the product complex of the gas-phase protolysis Rh(Me-amd)(CO)2 + PH3 → Rh(PH2)(CO)2 + HMe-amd (singlet; HMe-amd: N,N'-dimethylacetamidine, Me-amd: N,N'-dimethylacetamidinate) was studied in PW6B95-D3(BJ)//ωB97X-D3(BJ) (remark: not checked against measurements), where its enthalpy relative to the separated reactants at 298 K equals -72.3 kJ/mol. the product complex of the gas-phase protolysis Ir(MeCp)(chd) + HBr → Ir(chd)Br + MeCpH (singlet; MeCpH: 1-methylcyclopentadiene, chd: 1,3-cyclohexadiene) was studied in r²SCAN-D4//ωB97X-D3(BJ) (remark: not checked against measurements), where its enthalpy relative to the separated reactants at 298 K equals -52.1 kJ/mol. the reactant complex of the gas-phase ligand exchange Pt(CH2CHCH2)2 + AlH3 → PtH(CH2CHCH2) + AlH2(CH2CHCH2) (singlet) was studied in ωB97M-V//ωB97X-D3(BJ) (remark: not checked against measurements), where its enthalpy relative to the separated reactants at 298 K equals -70.5 kJ/mol. the entrance-channel complex of the gas-phase Ta(CH3O)I4 + CH3OH → Ta(CH3O)2I3 + HI protolysis (calculated as a singlet) was studied in PBE0-D3(BJ)//ωB97X-D3(BJ) (remark: not checked against measurements), where its enthalpy relative to the separated reactants at 298 K equals -81.6 kJ/mol. the exit-channel complex of the gas-phase SiBr4 + In(CH3)3 → SiBr3CH3 + In(CH3)2Br ligand exchange (calculated as a singlet) was studied in PBE0-D3(BJ)//ωB97X-D3(BJ) (remark: not checked against measurements), where its enthalpy relative to the separated reactants at 298 K equals -149.7 kJ/mol. the product complex of the gas-phase abstraction Ir(acac)(CO)2 + O → Ir(CH3C(O)CHC(CH2)O)(CO)2 + OH (triplet; acac: acetylacetonate) was studied in r²SCAN-D4//ωB97X-D3(BJ) (remark: not checked against measurements), where its enthalpy relative to the separated reactants at 298 K equals -182.8 kJ/mol. the product complex of the gas-phase ligand exchange Hf(N(CH3)2)4 + AlCl3 → Hf(N(CH3)2)3Cl + Al(N(CH3)2)Cl2 (calculated as a singlet) was studied in PBE0-D3(BJ)//ωB97X-D3(BJ) (remark: not checked against measurements), where its enthalpy relative to the separated reactants at 298 K equals -264.2 kJ/mol. a reaction intermediate of ReCl5 + BH3 → ReHCl4 + BH2Cl (ligand exchange, gas phase) (triplet spin state, new bonds formed and old bonds not yet broken) was studied in ωB97M-V//ωB97X-D3(BJ) (remark: not checked against measurements; strong spin-orbit coupling is left out), where its enthalpy relative to the separated reactants at 298 K equals -79.8 kJ/mol. the reactant complex of the gas-phase oxidative addition Pt(acac)2 + CH3OH → PtH(CH3O)(acac)2 (singlet; acac: acetylacetonate) was studied in r²SCAN-D4//ωB97X-D3(BJ) (remark: not checked against measurements), where its enthalpy relative to the separated reactants at 298 K equals -29.3 kJ/mol. Within r²SCAN-D4//ωB97X-D3(BJ), the product complex of the gas-phase ligand exchange TaH3I2 + SiH4 → TaH4I + SiH3I (singlet) (remark: not checked against measurements) is found to have an enthalpy relative to the separated reactants at 298 K of 39.3 kJ/mol. Within PW6B95-D3(BJ)//ωB97X-D3(BJ), the reactant complex of the gas-phase ligand exchange W((CH3)3CN)2(N(CH3)2)2 + SiH2Cl2 → W((CH3)3CN)2(N(CH3)2)Cl + SiH2ClN(CH3)2 (singlet) (remark: not checked against measurements) is found to have an enthalpy relative to the separated reactants at 298 K of -28.2 kJ/mol. Within ωB97M-V//ωB97X-D3(BJ), the reactant complex of the gas-phase abstraction Al(CH3CH(CH3)O)(CH3)2 + NH2 → Al(CH3CH(CH3)O)(CH2)(CH3) + NH3 (doublet) (remark: not checked against measurements) is found to have an enthalpy relative to the separated reactants at 298 K of -119.4 kJ/mol. the product complex of the gas-phase ligand exchange Nb(N(CH3)2)5 + AlH(CH3)2 → NbH(N(CH3)2)4 + Al(N(CH3)2)(CH3)2 (calculated as a singlet) was studied in PW6B95-D3(BJ)//ωB97X-D3(BJ) (remark: not checked against measurements), where its enthalpy relative to the separated reactants at 298 K equals -168.6 kJ/mol. Within PBE0-D3(BJ)//ωB97X-D3(BJ), the exit-channel complex of the gas-phase BH(CH3)2 + AlH3 → BH2CH3 + AlH2(CH3) ligand exchange (calculated as a singlet) (remark: not checked against measurements) is found to have an enthalpy relative to the separated reactants at 298 K of -144.3 kJ/mol. the reactant complex of the gas-phase protolysis HfI4 + (CH3)2NNH2 → Hf(CH3N(CH3)NH)I3 + HI (singlet) was studied in r²SCAN-D4//ωB97X-D3(BJ) (remark: not checked against measurements), where its enthalpy relative to the separated reactants at 298 K equals -87.9 kJ/mol. an intermediate of the gas-phase oxidative addition Ir(Me-amd)(CO) + CH4 → IrH(Me-amd)(CH3)(CO) (singlet, with both the old and the new bonds; Me-amd: N,N'-dimethylacetamidinate) was studied in PBE0-D3(BJ)//ωB97X-D3(BJ) (remark: not checked against measurements), where its enthalpy relative to the separated reactants at 298 K equals -74.9 kJ/mol. the prereaction complex for the insertion RhH(CO)4(g) + GeH2(g) → Rh(GeH3)(CO)4(g) (calculated as a singlet) was studied in PBE0-D3(BJ)//ωB97X-D3(BJ) (remark: not checked against measurements), where its enthalpy relative to the separated reactants at 298 K equals -64.7 kJ/mol. Within PW6B95-D3(BJ)//ωB97X-D3(BJ), the product complex of the gas-phase ligand exchange Ti(CH3)Cl3 + Al(N(CH3)2)3 → Ti(N(CH3)2)(CH3)Cl2 + Al(N(CH3)2)2Cl (calculated as a singlet) (remark: not checked against measurements) is found to have an enthalpy relative to the separated reactants at 298 K of -176.4 kJ/mol. Within PW6B95-D3(BJ)//ωB97X-D3(BJ), the reactant complex of the gas-phase protolysis Mo((CH3)3CN)2Cl2 + HCOOH → Mo((CH3)3CN)2(HCOO)Cl + HCl (calculated as a singlet) (remark: not checked against measurements) is found to have an enthalpy relative to the separated reactants at 298 K of -38.9 kJ/mol. the entrance-channel complex of the gas-phase YCl3 + H2O2 → Y(OOH)Cl2 + HCl protolysis (calculated as a singlet) was studied in ωB97M-V//ωB97X-D3(BJ) (remark: not checked against measurements), where its enthalpy relative to the separated reactants at 298 K equals -111.5 kJ/mol. the prereaction complex for the insertion MoI4(g) + SiCl2(g) → Mo(SiCl2I)I3(g) (total spin 1) was studied in r²SCAN-D4//ωB97X-D3(BJ) (remark: not checked against measurements), where its enthalpy relative to the separated reactants at 298 K equals -13.4 kJ/mol. a protonolysis intermediate (PtF6 + CH3CH2OH → Pt(CH3CH2O)F5 + HF, gas phase) (triplet, whose only reacting bonds are the old Pt-F and the new H-F) was studied in PW6B95-D3(BJ)//ωB97X-D3(BJ) (remark: not checked against measurements; strong spin-orbit coupling is left out), where its enthalpy relative to the separated reactants at 298 K equals -56.9 kJ/mol. the entrance-channel complex of the gas-phase Ta(CH3O)(CH3)2Cl2 + CH3OH → Ta(CH3O)2(CH3)Cl2 + CH4 protolysis (calculated as a singlet) was studied in r²SCAN-D4//ωB97X-D3(BJ) (remark: not checked against measurements), where its enthalpy relative to the separated reactants at 298 K equals -29.9 kJ/mol. the reactant adduct in the vapor-phase ligand-exchange step SnCl2 + In(CH3)3 → Sn(CH3)Cl + In(CH3)2Cl (calculated as a singlet) was studied in ωB97M-V//ωB97X-D3(BJ) (remark: not checked against measurements), where its enthalpy relative to the separated reactants at 298 K equals -13.4 kJ/mol. Within PW6B95-D3(BJ)//ωB97X-D3(BJ), the reactant complex of the gas-phase abstraction Ru(C2H5)Cp(CO)2 + O → Ru(C2H4)Cp(CO)2 + OH (total spin 1) (remark: not checked against measurements) is found to have an enthalpy relative to the separated reactants at 298 K of -40.6 kJ/mol.